Calculated properties

Q: What does r²SCAN give for ScPd12Bi3 (P4/mmm)?
A: The avg. Bader charge (Sc) is 1.68 e, the avg. Bader charge (Pd) is -0.31 e and the avg. Bader charge (Bi) is 0.66 e.